[r²SCAN] Nb15O37 [C2/m]: ΔEf = -2.9 eV per atom
[r²SCAN] hexagonal Sc2Ta3Hg2C4 [P63/mmc]: ΔEf = -0.7 eV per atom